First-principles data

MoZrSi4 (space group P2, monoclinic), uniaxial ε_[001] = +1.6%, ε⊥ = 0
functional: DFT (PBE)
density of states within about 0.4 eV of the Fermi level: 0.318 states/eV per atom
energy relative to the unstrained cell: 3.182 meV/atom
uniaxial stress, positive in tension: 4.191 GPa

Nb2ZrPb3O9 (space group P4/mmm, tetragonal), +1% biaxial strain parallel to (001)
functional: LAK
density of states within about 0.4 eV of the Fermi level: 0.300 states/eV per atom

ReTiW2S8 (space group P3m1, trigonal)
functional: PBE+D3(BJ)
remark: doubtful
density of states within about 0.4 eV of the Fermi level: 0.300 states/eV per atom
spin polarisation near the Fermi level: 12.12 %
largest spin moment on one atom: 0.292 μB

Co8Ge5Si3 (space group R3, rhombohedral), at 3 GPa
functional: DFT (PBE)
density of states within about 0.4 eV of the Fermi level: 0.448 states/eV per atom